DFT results

[HSE06] monoclinic HfO2 (space group P21/c), vanadium (V, which isn't a vacancy) on Hf's site, charge -1, spin 1, about C1 symmetry, nucleus: Hf with 7 O at 2.04 to 2.25 Å, 3.4 Å from the atom with the most spin (remark: hardly checked against measurements for such a metal; the isotropic part lacks core polarization): ¹⁷⁷Hf principal hyperfine coupling constant (smallest in magnitude) = 2.33 MHz, intermediate-magnitude principal value of the ¹⁷⁷Hf hyperfine tensor = 2.48 MHz, ¹⁷⁷Hf principal hyperfine coupling constant (largest in magnitude) = 2.82 MHz
[HSE06] theta-Al2O3 (space group C2/m), Hf on Al's site next to interstitial H, charge +1, spin 1/2, on the Al site with 6 O at a mean 1.93 Å, about Cs symmetry, nucleus: Hf with 6 O at 2.02 to 2.22 Å and 1 H at 2.48 Å, part of the defect, 2.48 Å from the atom with the most spin (remark: hardly checked against measurements for such a metal; this charge is never the stable one; the orbital term is left out, and may be large; the isotropic part lacks core polarization): ¹⁷⁷Hf principal hyperfine coupling constant (smallest in magnitude) = 112 MHz, intermediate-magnitude principal value of the ¹⁷⁷Hf hyperfine tensor = 122 MHz, ¹⁷⁷Hf principal hyperfine coupling constant (largest in magnitude) = 139 MHz